Calculated properties

| formula | symmetry | system | functional | DOS mass of electrons m_de from G0W0 quasiparticle bands [m0] |
|---|---|---|---|---|
| rhombohedral K8Bi3Ta5O24 | R3m | start: r²SCAN, carriers: electrons | G0W0 from r2SCAN, with spin-orbit coupling where it matters, at 300 K | 0.46 |
| Ruddlesden-Popper Sr2TiO4 | - | - | G0W0 from r2SCAN, with spin-orbit coupling where it matters, at 300 K | 2.05 |
| tetragonal K2TaSbO6 | P4/mmm | - | G0W0 from r2SCAN, with spin-orbit coupling where it matters, at 300 K | 0.27 |
| cubic K2BiNbO6 | Fm-3m | - | G0W0 from r2SCAN, with spin-orbit coupling where it matters, at 300 K | 0.55 |
| Ba2BiNbO6 | R-3 | - | G0W0 from r2SCAN, with spin-orbit coupling where it matters, at 300 K | 1.16 |
| KNbS2 | P63/mmc | - | G0W0 from r2SCAN, with spin-orbit coupling where it matters, at 300 K | 3.57 |
| ZnIn2Ga2As4Te | Cm | - | G0W0 from r2SCAN, with spin-orbit coupling where it matters, at 300 K | 0.06 |